Calculated properties

formula & system & functional & remark & energy with respect to 0.5 BaTiO3 + 0.5 CaTiO3 in their perovskite phases [meV per formula unit] \\
\hline
(111) BaTiO3/CaTiO3 perovskite SL & alternating 2 and 2 cation planes, zero stress & DFT (LDA) & not checked against measurements & 175.5 \\